Simulation summary

LAK on r²SCAN geometries predicts that an In atom (neighbours O at 2.03, 2.09, 2.09 and 2.24 Å; nearest metal In at 3.15 Å; 2.23 Å from the defect) at an O vacancy (charge +1; the missing O was bonded to 3 In and 1 Zn; nearest metals In at 2.2 Å, In at 2.2 Å, Zn at 2.7 Å, In at 2.8 Å and Zn at 3.7 Å) in a-InGaZnO (In:Ga:Zn = 10:1:1) (remark: not checked against measurements; a learned potential made the glass; the isotropic part lacks core polarization; this form is never the stable one in HSE06) has an isotropic ¹¹⁵In HFCC of 201 MHz, an A_min(¹¹⁵In) (hyperfine principal value of smallest magnitude) of 179 MHz, a principal hyperfine parameter A_ii of ¹¹⁵In (second largest in magnitude) of 182 MHz and a ¹¹⁵In HFCC (largest-magnitude principal component) of 242 MHz.

r2SCAN meta-GGA predicts that an In atom (neighbours O at 2.05, 2.09, 2.14, 2.18 and 2.20 Å; nearest metal Zn at 2.92 Å; 5.15 Å from the defect) at an O vacancy (charge +1; the missing O was bonded to 1 In, 2 Ga and 1 Zn; nearest metals Ga at 1.7 Å, Zn at 2.2 Å, In at 2.6 Å, Ga at 2.8 Å and Ga at 3.1 Å) in amorphous In-Ga-Zn oxide (In:Ga:Zn = 1:3:6) (remark: not checked against measurements; a learned potential made the glass; this method's Ga and In couplings were 30 to 70% too small in two measured radicals; the isotropic part lacks core polarization; this form is never the stable one in HSE06) has an isotropic ¹¹⁵In HFCC of 61.8 MHz, an A_min(¹¹⁵In) (hyperfine principal value of smallest magnitude) of 59.5 MHz, a principal hyperfine parameter A_ii of ¹¹⁵In (second largest in magnitude) of 60.1 MHz and a ¹¹⁵In HFCC (largest-magnitude principal component) of 65.6 MHz.

HSE06 on r²SCAN geometries gives the metal with the most spin at an O vacancy (charge +1) in a-InGaZnO (In:Ga:Zn = 3:2:1) (remark: not checked against measurements; a learned potential made the glass; this method's Ga and In couplings were 30 to 70% too small in two measured radicals; the isotropic part lacks core polarization; such forms are almost never the stable ones; most sites may ionize in a larger cell) an isotropic ¹¹⁵In hyperfine coupling (mean over 8 sites where that is In) of 3153 MHz, an A_iso(¹¹⁵In) (min. of 8 sites where that metal is In) of 1774 MHz, a ¹¹⁵In isotropic hyperfine constant A_iso (highest of the 8 sites at which that atom is In) of 4702 MHz, a scatter (1σ) of the isotropic ¹¹⁵In hyperfine coupling (over 8 sites where that is In) of 985 MHz, an isotropic ¹¹⁵In hyperfine coupling (mean over the 5 sites where it's bonded to 4 O) of 2983 MHz and an isotropic ¹¹⁵In hyperfine coupling (mean over the 3 sites where it's bonded to 5 O) of 3437 MHz.

LAK on r²SCAN geometries predicts that an In atom (neighbours O at 2.07, 2.15, 2.23, 2.24, 2.25 and 2.34 Å; nearest metal Ga at 3.09 Å; 4.01 Å from the defect) at an O vacancy (charge +1; the missing O was bonded to 2 In and 1 Zn; nearest metals In at 2.1 Å, In at 2.1 Å, Zn at 2.7 Å, Zn at 3.6 Å and Zn at 3.7 Å) in low-density amorphous InGaZnO4 (5.53 g/cm³) (remark: not checked against measurements; a learned potential made the glass; it may ionize in a larger cell; the isotropic part lacks core polarization; this form is never the stable one in HSE06) has an isotropic ¹¹⁵In HFCC of 58.0 MHz, an A_min(¹¹⁵In) (hyperfine principal value of smallest magnitude) of 57.6 MHz, a principal hyperfine parameter A_ii of ¹¹⁵In (second largest in magnitude) of 57.9 MHz and a ¹¹⁵In HFCC (largest-magnitude principal component) of 58.4 MHz.

r2SCAN meta-GGA predicts that an In atom (neighbours O at 2.06, 2.07, 2.10, 2.10 and 2.33 Å; H at 2.29 Å; nearest metal Zn at 3.19 Å; 2.17 Å from the defect) at an O vacancy holding two H (charge +1; as two H on metals; the missing O was bonded to 3 In and 1 Zn; nearest metals In at 2.2 Å, In at 2.2 Å, In at 2.5 Å, Zn at 2.6 Å and In at 3.3 Å) in amorphous In-Zn mixed oxide with a molar In-to-Zn ratio of 2:1 (remark: a learned potential made the glass; the structure isn't a minimum in HSE06; this method's Ga and In couplings were 30 to 70% too small in two measured radicals; the isotropic part lacks core polarization; this form is never the stable one in HSE06) has an isotropic ¹¹⁵In HFCC of -83.0 MHz, an A_min(¹¹⁵In) (hyperfine principal value of smallest magnitude) of -73.0 MHz, a principal hyperfine parameter A_ii of ¹¹⁵In (second largest in magnitude) of -88.0 MHz and a ¹¹⁵In HFCC (largest-magnitude principal component) of -89.0 MHz.

HSE06 on r²SCAN geometries predicts that an In atom (neighbours O at 2.11, 2.16, 2.17, 2.34, 2.35 and 2.43 Å; nearest metal Zn at 2.99 Å; 4.33 Å from the defect) at an O vacancy (charge +1; the missing O was bonded to 3 In; nearest metals In at 1.9 Å, In at 2.2 Å, In at 2.9 Å, Zn at 3.1 Å and Zn at 3.2 Å) in amorphous In-Zn oxide (In:Zn = 1:5) (remark: not checked against measurements; a learned potential made the glass; it may ionize in a larger cell; this method's Ga and In couplings were 30 to 70% too small in two measured radicals; the isotropic part lacks core polarization; this form is never the stable one in HSE06) has an isotropic ¹¹⁵In HFCC of 94.0 MHz, an A_min(¹¹⁵In) (hyperfine principal value of smallest magnitude) of 92.0 MHz, a principal hyperfine parameter A_ii of ¹¹⁵In (second largest in magnitude) of 92.0 MHz and a ¹¹⁵In HFCC (largest-magnitude principal component) of 98.0 MHz.

r2SCAN meta-GGA gives an In atom (neighbours O at 2.03, 2.16, 2.18 and 2.27 Å; nearest metal Zn at 2.80 Å; 1.98 Å from the defect) with the most spin in its sphere at an O vacancy (charge +1; the missing O was bonded to 1 In and 2 Zn; nearest metals Zn at 1.5 Å, In at 2.0 Å, Zn at 2.6 Å, Zn at 3.3 Å and Zn at 3.4 Å) in a-InGaZnO (In:Ga:Zn = 2:1:3) (remark: not checked against measurements; a learned potential made the glass; it may ionize in a larger cell; this method's Ga and In couplings were 30 to 70% too small in two measured radicals; the isotropic part lacks core polarization; this form is never the stable one in HSE06) an isotropic ¹¹⁵In HFCC of 2050 MHz, an A_min(¹¹⁵In) (hyperfine principal value of smallest magnitude) of 1993 MHz, a principal hyperfine parameter A_ii of ¹¹⁵In (second largest in magnitude) of 2000 MHz and a ¹¹⁵In HFCC (largest-magnitude principal component) of 2158 MHz.

LAK on r²SCAN geometries gives an In atom (neighbours O at 2.07, 2.09, 2.10 and 2.18 Å; nearest metal Zn at 3.00 Å; 2.02 Å from the defect) at an O vacancy (charge +1; the missing O was bonded to 1 In, 1 Ga and 1 Zn; nearest metals Ga at 1.6 Å, In at 2.0 Å, Zn at 2.4 Å, Zn at 3.2 Å and Zn at 3.3 Å) in amorphous In-Ga-Zn oxide (In:Ga:Zn = 1:1:2) (remark: not checked against measurements; a learned potential made the glass; the isotropic part lacks core polarization; this form is never the stable one in HSE06) an isotropic ¹¹⁵In HFCC of 570 MHz, an A_min(¹¹⁵In) (hyperfine principal value of smallest magnitude) of 538 MHz, a principal hyperfine parameter A_ii of ¹¹⁵In (second largest in magnitude) of 543 MHz and a ¹¹⁵In HFCC (largest-magnitude principal component) of 628 MHz.

LAK on r²SCAN geometries predicts that an In atom (neighbours O at 2.05, 2.07, 2.09 and 2.13 Å; nearest metal In at 3.11 Å; 2.18 Å from the defect) at an O vacancy (charge +1; the missing O was bonded to 3 In; nearest metals In at 2.2 Å, In at 2.2 Å, In at 2.4 Å, Zn at 3.2 Å and Zn at 3.4 Å) in amorphous In-Zn mixed oxide with a molar In-to-Zn ratio of 1:1 (remark: not checked against measurements; a learned potential made the glass; it may ionize in a larger cell; the isotropic part lacks core polarization; this form is never the stable one in HSE06) has an isotropic ¹¹⁵In HFCC of 1182 MHz, an A_min(¹¹⁵In) (hyperfine principal value of smallest magnitude) of 1137 MHz, a principal hyperfine parameter A_ii of ¹¹⁵In (second largest in magnitude) of 1144 MHz and a ¹¹⁵In HFCC (largest-magnitude principal component) of 1266 MHz.

LAK on r²SCAN geometries gives an In atom (neighbours O at 2.06, 2.09, 2.17, 2.19 and 2.24 Å; nearest metal Ga at 2.71 Å; 4.98 Å from the defect) at an O vacancy (charge +1; the missing O was bonded to 1 Ga and 3 Zn; nearest metals Zn at 1.8 Å, Zn at 1.8 Å, Zn at 2.1 Å, Ga at 2.7 Å and In at 3.5 Å) in a-InGaZnO (In:Ga:Zn = 1:2:1) (remark: not checked against measurements; a learned potential made the glass; it may ionize in a larger cell; the isotropic part lacks core polarization; this form is never the stable one in HSE06) an isotropic ¹¹⁵In HFCC of 120 MHz, an A_min(¹¹⁵In) (hyperfine principal value of smallest magnitude) of 118 MHz, a principal hyperfine parameter A_ii of ¹¹⁵In (second largest in magnitude) of 118 MHz and a ¹¹⁵In HFCC (largest-magnitude principal component) of 123 MHz.

HSE06 on r²SCAN geometries gives an In atom (neighbours O at 2.16, 2.18, 2.20, 2.20, 2.22 and 2.30 Å; nearest metal In at 3.18 Å; 5.02 Å from the defect) at an O vacancy holding one H (charge 0; as H on metal; the missing O was bonded to 3 In and 1 Ga; nearest metals Zn at 1.7 Å, Ga at 1.8 Å, In at 2.5 Å, Zn at 2.9 Å and Zn at 3.5 Å) in a-InGaZnO (In:Ga:Zn = 3:1:2) (remark: not checked against measurements; a learned potential made the glass; this method's Ga and In couplings were 30 to 70% too small in two measured radicals; the isotropic part lacks core polarization; this form is never the stable one in HSE06) an isotropic ¹¹⁵In HFCC of 161 MHz, an A_min(¹¹⁵In) (hyperfine principal value of smallest magnitude) of 156 MHz, a principal hyperfine parameter A_ii of ¹¹⁵In (second largest in magnitude) of 156 MHz and a ¹¹⁵In HFCC (largest-magnitude principal component) of 171 MHz.

HSE06 on r²SCAN geometries predicts that an In atom (neighbours O at 2.10, 2.11, 2.16, 2.16 and 2.20 Å; nearest metal In at 3.02 Å; 2.45 Å from the defect) at an O vacancy (charge +1; the missing O was bonded to 3 In and 1 Zn; nearest metals Zn at 2.0 Å, In at 2.1 Å, In at 2.5 Å, In at 3.0 Å and Zn at 3.6 Å) in a-InGaZnO (In:Ga:Zn = 4:2:3) (remark: not checked against measurements; a learned potential made the glass; it may ionize in a larger cell; this method's Ga and In couplings were 30 to 70% too small in two measured radicals; the isotropic part lacks core polarization; this form is never the stable one in HSE06) has an isotropic ¹¹⁵In HFCC of 234 MHz, an A_min(¹¹⁵In) (hyperfine principal value of smallest magnitude) of 225 MHz, a principal hyperfine parameter A_ii of ¹¹⁵In (second largest in magnitude) of 225 MHz and a ¹¹⁵In HFCC (largest-magnitude principal component) of 251 MHz.

LAK on r²SCAN geometries gives an In atom (neighbours O at 2.05, 2.16, 2.18, 2.29 and 2.38 Å; nearest metal Zn at 3.13 Å; 2.13 Å from the defect) at an O vacancy (charge +1; the missing O was bonded to 4 In; nearest metals In at 1.9 Å, In at 2.1 Å, In at 2.1 Å, In at 2.5 Å and Zn at 3.2 Å) in amorphous In-Ga-Zn oxide (In:Ga:Zn = 5:1:3) (remark: not checked against measurements; a learned potential made the glass; the structure isn't a minimum in HSE06; it may ionize in a larger cell; the isotropic part lacks core polarization; this form is never the stable one in HSE06) an isotropic ¹¹⁵In HFCC of 881 MHz, an A_min(¹¹⁵In) (hyperfine principal value of smallest magnitude) of 851 MHz, a principal hyperfine parameter A_ii of ¹¹⁵In (second largest in magnitude) of 854 MHz and a ¹¹⁵In HFCC (largest-magnitude principal component) of 939 MHz.

HSE06 on r²SCAN geometries predicts that an In atom (neighbours O at 2.08, 2.10, 2.14, 2.20 and 2.25 Å; nearest metal Zn at 3.11 Å; 5.16 Å from the defect) at an O vacancy (charge +1; the missing O was bonded to 2 In and 2 Zn; nearest metals In at 1.7 Å, Zn at 2.2 Å, Zn at 2.5 Å, In at 2.6 Å and Zn at 2.9 Å) in amorphous In-Zn oxide (In:Zn = 1:2) (remark: not checked against measurements; a learned potential made the glass; it may ionize in a larger cell; this method's Ga and In couplings were 30 to 70% too small in two measured radicals; the isotropic part lacks core polarization; this form is never the stable one in HSE06) has an isotropic ¹¹⁵In HFCC of 25.8 MHz, an A_min(¹¹⁵In) (hyperfine principal value of smallest magnitude) of 25.3 MHz, a principal hyperfine parameter A_ii of ¹¹⁵In (second largest in magnitude) of 25.6 MHz and a ¹¹⁵In HFCC (largest-magnitude principal component) of 26.6 MHz.

HSE06 on r²SCAN geometries predicts that an In atom (neighbours O at 2.14, 2.15, 2.18, 2.22 and 2.48 Å; nearest metal Zn at 2.90 Å; 5.97 Å from the defect) at an O vacancy holding one H (charge 0; as H on metal; the missing O was bonded to 3 In and 1 Zn; nearest metals Zn at 1.6 Å, In at 2.1 Å, In at 2.2 Å, In at 3.6 Å and In at 3.6 Å) in a-InGaZnO (In:Ga:Zn = 4:1:1) (remark: not checked against measurements; a learned potential made the glass; this method's Ga and In couplings were 30 to 70% too small in two measured radicals; the isotropic part lacks core polarization; this form is never the stable one in HSE06) has an isotropic ¹¹⁵In HFCC of 518 MHz, an A_min(¹¹⁵In) (hyperfine principal value of smallest magnitude) of 481 MHz, a principal hyperfine parameter A_ii of ¹¹⁵In (second largest in magnitude) of 482 MHz and a ¹¹⁵In HFCC (largest-magnitude principal component) of 591 MHz.

HSE06 on r²SCAN geometries gives an In atom (neighbours O at 2.09, 2.10, 2.18, 2.26 and 2.28 Å; nearest metal Ga at 2.92 Å; 2.17 Å from the defect) at an O vacancy (charge +1; the missing O was bonded to 1 In and 2 Ga; nearest metals Ga at 1.9 Å, In at 2.2 Å, Ga at 2.4 Å, Ga at 3.4 Å and Ga at 3.7 Å) in amorphous In-Ga oxide (In:Ga = 1:5) (remark: not checked against measurements; a learned potential made the glass; this method's Ga and In couplings were 30 to 70% too small in two measured radicals; the isotropic part lacks core polarization; this form is never the stable one in HSE06) an isotropic ¹¹⁵In HFCC of 831 MHz, an A_min(¹¹⁵In) (hyperfine principal value of smallest magnitude) of 800 MHz, a principal hyperfine parameter A_ii of ¹¹⁵In (second largest in magnitude) of 803 MHz and a ¹¹⁵In HFCC (largest-magnitude principal component) of 889 MHz.

r2SCAN meta-GGA predicts that an In atom (neighbours O at 2.04, 2.11, 2.15, 2.17, 2.24 and 2.25 Å; nearest metal Zn at 2.91 Å; 3.69 Å from the defect) at interstitial H (charge 0; as H on metal; nearest metals Zn at 1.7 Å, In at 1.9 Å, In at 3.4 Å, In at 3.5 Å and Zn at 3.6 Å) in amorphous In-Ga-Zn oxide (In:Ga:Zn = 3:1:1) (remark: a learned potential made the glass; the structure isn't a minimum in HSE06; this method's Ga and In couplings were 30 to 70% too small in two measured radicals; the isotropic part lacks core polarization; this form is never the stable one in HSE06) has an isotropic ¹¹⁵In HFCC of -59.0 MHz, an A_min(¹¹⁵In) (hyperfine principal value of smallest magnitude) of -57.9 MHz, a principal hyperfine parameter A_ii of ¹¹⁵In (second largest in magnitude) of -58.7 MHz and a ¹¹⁵In HFCC (largest-magnitude principal component) of -60.5 MHz.

HSE06 on r²SCAN geometries predicts that an In atom (neighbours O at 2.10, 2.15, 2.18 and 2.19 Å; nearest metal In at 3.15 Å; 2.02 Å from the defect) with the most spin in its sphere at an O vacancy (charge +1; the missing O was bonded to 3 In; nearest metals In at 2.0 Å, In at 2.0 Å, In at 2.3 Å, Zn at 3.4 Å and Zn at 3.5 Å) in amorphous In-Zn mixed oxide with a molar In-to-Zn ratio of 5:1 (remark: not checked against measurements; a learned potential made the glass; it may ionize in a larger cell; this method's Ga and In couplings were 30 to 70% too small in two measured radicals; the isotropic part lacks core polarization; this form is never the stable one in HSE06) has an isotropic ¹¹⁵In HFCC of 3065 MHz, an A_min(¹¹⁵In) (hyperfine principal value of smallest magnitude) of 3000 MHz, a principal hyperfine parameter A_ii of ¹¹⁵In (second largest in magnitude) of 3004 MHz and a ¹¹⁵In HFCC (largest-magnitude principal component) of 3193 MHz.

HSE06 on r²SCAN geometries predicts that an In atom (neighbours O at 2.06, 2.09, 2.13, 2.23 and 2.26 Å; nearest metal Ga at 3.04 Å; 2.41 Å from the defect) at an O vacancy (charge +1; the missing O was bonded to 3 In and 1 Zn; nearest metals In at 1.9 Å, Zn at 2.2 Å, In at 2.3 Å, In at 2.4 Å and Ga at 3.3 Å) in a-InGaZnO (In:Ga:Zn = 2:1:1) (remark: not checked against measurements; a learned potential made the glass; this method's Ga and In couplings were 30 to 70% too small in two measured radicals; the isotropic part lacks core polarization; this form is never the stable one in HSE06) has an isotropic ¹¹⁵In HFCC of 563 MHz, an A_min(¹¹⁵In) (hyperfine principal value of smallest magnitude) of 533 MHz, a principal hyperfine parameter A_ii of ¹¹⁵In (second largest in magnitude) of 536 MHz and a ¹¹⁵In HFCC (largest-magnitude principal component) of 620 MHz.

r2SCAN meta-GGA predicts that an In atom (neighbours O at 2.10, 2.15, 2.16, 2.20, 2.25 and 2.46 Å; nearest metal In at 3.13 Å; 5.1 Å from the defect) at an O vacancy (charge +1; the missing O was bonded to 2 In and 1 Ga; nearest metals In at 1.8 Å, In at 2.1 Å, Ga at 2.6 Å, Ga at 3.2 Å and Ga at 3.4 Å) in amorphous In-Ga mixed oxide with a molar In-to-Ga ratio of 2:1 (remark: not checked against measurements; a learned potential made the glass; this method's Ga and In couplings were 30 to 70% too small in two measured radicals; the isotropic part lacks core polarization; this form is never the stable one in HSE06) has an isotropic ¹¹⁵In HFCC of 141 MHz, an A_min(¹¹⁵In) (hyperfine principal value of smallest magnitude) of 137 MHz, a principal hyperfine parameter A_ii of ¹¹⁵In (second largest in magnitude) of 137 MHz and a ¹¹⁵In HFCC (largest-magnitude principal component) of 149 MHz.